First-principles data

## ZrPd6Bi in P4/mmm, Pb substituting for Bi, 1 in 4
LDA results
average DOS within approximately ±0.4 eV of the Fermi level: 0.388 states/eV per atom

## AlPtMo₃Ti₃ in R3, gallium incorporated on the aluminum sublattice, 1 of 4 replaced
HSE06 results
average DOS within approximately ±0.4 eV of the Fermi level: 0.641 states/eV per atom

## PtTe in R-3m, tungsten incorporated on the platinum sublattice, 1 of 14 replaced
rVV10 results
average DOS within approximately ±0.4 eV of the Fermi level: 0.507 states/eV per atom

## La2CuO4 in Cmce, Sr substituting for La, 1 in 8
vdW-DF2 results
average DOS within approximately ±0.4 eV of the Fermi level: 0.171 states/eV per atom

## L12 Ni₃Si, chromium incorporated on the silicon sublattice, 1 of 8 replaced
PBEsol results
average DOS within approximately ±0.4 eV of the Fermi level: 0.741 states/eV per atom
spin polarization near the Fermi level: 15.41 %
total magnetic moment per cell: 1.66 Bohr magnetons
maximum local spin moment: 1.471 Bohr magnetons

## Hf₃Si₂ in P4/mbm, lead incorporated on the hafnium sublattice (6-fold site), 1 of 18 replaced
PBEsol results
average DOS within approximately ±0.4 eV of the Fermi level: 0.594 states/eV per atom

## NiRhZrMg in F-43m, neutral zirconium-on-magnesium antisite defect, 32 atoms per supercell
SCAN results
average DOS within approximately ±0.4 eV of the Fermi level: 0.644 states/eV per atom

## Sc4Ir7Ge6 in Im-3m, La substituting for Sc, 1 in 8
r2SCAN+SOC results
average DOS within approximately ±0.4 eV of the Fermi level: 0.386 states/eV per atom

## Al₉WNbTi in Cm, molybdenum incorporated on the niobium sublattice, 1 of 5 replaced
PBEsol results
average DOS within approximately ±0.4 eV of the Fermi level: 0.294 states/eV per atom

## Zn₂Pd₈As in Immm
HSE06 results
average DOS within approximately ±0.4 eV of the Fermi level: 0.259 states/eV per atom

## Y₈Ge₃PS₄ in R-3m, neutral sulfur monovacancy (site 1 of 2), 32 atoms per supercell
HISS results
average DOS within approximately ±0.4 eV of the Fermi level: 0.174 states/eV per atom

## SnPt₆Nb in P4/mmm, neutral platinum-on-tin antisite defect, 32 atoms per supercell
r2SCAN results
average DOS within approximately ±0.4 eV of the Fermi level: 0.511 states/eV per atom

## Ga₄Au₄PdNi₃Pt₄ in I4mm
r2SCAN results
average DOS within approximately ±0.4 eV of the Fermi level: 0.336 states/eV per atom
enthalpy of mixing ΔH_mix from the P4mm end members PtPdAuGa and PtNiAuGa: 11.45 meV/atom

## Si₄C₃Ge in Pmn2₁
v2-sregTM results
average DOS within approximately ±0.4 eV of the Fermi level: 0.123 states/eV per atom

## W₂Nb₃TaC₃ in P3m1, neutral tantalum-on-tungsten antisite defect (site 1 of 2), 36 atoms per supercell
r2SCAN+SOC results
average DOS within approximately ±0.4 eV of the Fermi level: 0.362 states/eV per atom

## Nb₃B₂ in P4/mbm
HSE06 results
average DOS within approximately ±0.4 eV of the Fermi level: 0.232 states/eV per atom

## AuSr₂ in Pnnm, neutral interstitial strontium, 24 atoms per supercell
SOGGA results
average DOS within approximately ±0.4 eV of the Fermi level: 0.737 states/eV per atom

## Cr₂CeCSi₂ in P4/mmm, neutral carbon-on-silicon antisite defect, 24 atoms per supercell
v2-sregTM results
average DOS within approximately ±0.4 eV of the Fermi level: 1.167 states/eV per atom

## Ba5In2Sn in Fmmm, Zn substituting for Sn, 1 in 4
BEEF-vdW results
average DOS within approximately ±0.4 eV of the Fermi level: 1.168 states/eV per atom

## SrCuP in P-6m2
MS-PBEl results
average DOS within approximately ±0.4 eV of the Fermi level: 0.222 states/eV per atom

## Zr₆BI₁₂ in R-3, niobium incorporated on the zirconium sublattice, 1 of 12 replaced
BEEF-vdW results
remark: doubtful: the average over energy may be far from the value at the Fermi level itself, and can even change the other way
average DOS within approximately ±0.4 eV of the Fermi level: 0.242 states/eV per atom

## In₆Co in P4/mmm, neutral indium monovacancy (site 2 of 3), 28 atoms per supercell
r2SCAN+rVV10 results
average DOS within approximately ±0.4 eV of the Fermi level: 0.571 states/eV per atom

## A15 AlMo₃
LAK results
average DOS within approximately ±0.4 eV of the Fermi level: 0.406 states/eV per atom

## Co₄La₂Ba₂O₁₁ in Pmmm, neutral cobalt monovacancy (6-fold site), 38 atoms per supercell
r2SCAN results
average DOS within approximately ±0.4 eV of the Fermi level: 0.339 states/eV per atom
spin polarization near the Fermi level: -45.08 %
total magnetic moment per cell: 20.9 Bohr magnetons
maximum local spin moment: 2.459 Bohr magnetons